Computed values

HfSi3C3Sn (Cm) by DFT (PBE) (remark: doubtful: it includes the strain energy of another functional's geometry) => heat of formation 0.22 eV atom⁻¹